We ran harmonic transition-state theory on rev-vdW-DF2 on I loss from adsorbed SiH$_{2}$I$_{2}$ to give SiH$_{2}$I* and I* on the Ni/Si termination of NiSi(111) after preadsorption of 6.9 Cl atoms nm⁻² (cell cross-section 1.16 nm^2) (remark: this method missed its lab check on clean surfaces' barriers; the barrier may be too low, as DFT didn't follow the whole path) and found that its log10 of the backward rate constant in s⁻¹ (300 °C, per site at unit coverages) is -0.8 and its log10 of the reaction probability per collision from the gas (300 °C, if the layer doesn't block it) is -11.9.
We ran harmonic transition-state theory on RPBE//rev-vdW-DF2 on the formation of adsorbed Cp and SiI$_{3}$ from adsorbed cyclo[CH(SiI$_{3}$)CHCHCHCH] on silicon-terminated hexagonal MoSi$_{2}$(10$\bar{1}$1) (remark: the surface itself rearranges; an adsorbate has partly split) and found that its log10 of the backward rate constant in s⁻¹ (300 °C, per site at unit coverages) is 2.0.
When SiH$_{2}$Cl$_{2}$* dissociation to SiHCl$_{2}$* + H* on the (111) face of Si-terminated CoSi$_{2}$ carrying 1.3 ⁱPr-amd per nm² (1.49 nm² cell, iPr-amd: N,N'-diisopropylacetamidinate) is calculated with harmonic transition-state theory on RPBE//rev-vdW-DF2, the log10 of the backward rate constant in s⁻¹ (300 °C, per site at unit coverages) is -1.7 and the log10 of the reaction probability per collision from the gas (300 °C, if the layer doesn't block it) is -20.1.
When the reaction Ru(CH3NC(CH3)NCH2)(Me-amd)(CO)2* → Ru(Me-amd)(CO)2* + CH3NC(CH3)NCH2* on Ru(0001) (Me-amd: N,N'-dimethylacetamidinate) is calculated with harmonic transition-state theory on optB88-vdW//rev-vdW-DF2 (remark: the same calculation in rev-vdW-DF2 missed its lab check on barriers; a ligand is bound by another atom than usual; the barrier may be far too high, as the path may not begin at the reactant's lowest pose; no saddle, as the path falls straight to the products), the log10 of the backward rate constant in s⁻¹ (300 °C, per site at unit coverages) is 4.2.